DFT results

At the r2SCAN+rVV10 level, a Cl atom (bonded to Al; accepting 3 H bonds from N; one of 2 alike) of intact adsorbed AlCl3 on AlN(10-10) with one NH2 adsorbed at each top-layer Al site and one H at each top-layer N site (surface concentration Γ = 1.08 nm⁻²) shows a bond length Cl-Al of 2.32 Å, a shortest hydrogen-bond length from H to its acceptor (accepted from N) of 2.36 Å and a height above the adsorbate-free surface's top heavy atom of 1.2 Å.